CH₃C(CH₃)N* → CH₃C(CH₂)N* + H* on the Ni/Si-terminated NiSi(010) surface (lattice parameters b < a < c) was studied in harmonic transition-state theory on RPBE//rev-vdW-DF2, where its log10 of the forward rate constant in s⁻¹ (200 °C) equals 3.0, its log10 of the forward rate constant in s⁻¹ (300 °C) equals 4.5, its log10 of the forward rate constant in s⁻¹ (400 °C) equals 5.6 and its log10 of the backward rate constant in s⁻¹ (300 °C, per site at unit coverages) equals 7.0.